Computed values

At the Stillinger-Weber (force field) level, CdHgTe2 in P-4m2 (remark: without LO-TO splitting) shows a highest optical phonon frequency at Γ of 194 cm-1.
At the PET-MAD-S 1.6 (machine-learned potential) level, CsTlAs2F12 in #2 (remark: without LO-TO splitting) shows a highest optical phonon frequency at Γ of 724 cm-1.